DFT results

[r2SCAN+rVV10 with HSE06 band edges] Ir(111) on Ga2O3(100) (β-gallia structure): electron injection barrier = 0.92 eV [measured: Ir on Ga2O3 (β): Schottky barrier for electrons = 1.29 eV (n-type, e-beam evaporated contact, ideality factor 1.45, I-V)]